First-principles data

In$_2$RaTe$_4$ (space group #66) / DFT (r2SCAN) / magnetic moment per atom 0.00 Bohr magnetons per atom
Hf$_3$EuLaN$_5$ (space group #160) / DFT (r2SCAN) (remark: the magnetic order is undecided) / magnetic moment per atom 0.69 Bohr magnetons per atom